{"compound": "cation-initiated AlAs on GaSb under +0% strain", "method": "PBEsol", "size of the barrier's strain [%]": 7.70}
{"compound": "LaRu4B4 (lanthanum ruthenium boride)", "space_group": "P4_2/n", "system": "(110)-oriented surface, another cut", "method": "PBE", "work function [eV]": 3.2}